cubic perovskite SrNbO3, wavelength: 1064, diameter: 100, height: 30 by FDTD => optical absorption efficiency at λ = 1064 nm 4.77, resonance wavelength of the disk 1100 nm, disk Q_abs(λ_res) 5.75